C interstitial at SiO2/4H-SiC interfaces on the two polar faces, 0.9 Å into the amorphous SiO2 from interface 1, the Si face, (0001), of 4H-SiC against SiO2, bonded to 1 C + 1 O + 1 Si at charge +2, bonded to 1 C + 2 Si at charge -2
functional: HSE06
remark: one site in one model; shallow levels aren't counted; the defect moves or rebonds away from this site
equilibrium charge state for E_F = E_VBM of 4H-SiC: 2 e
thermodynamically stable charge state with the Fermi level at the 4H-SiC CBM: -2 e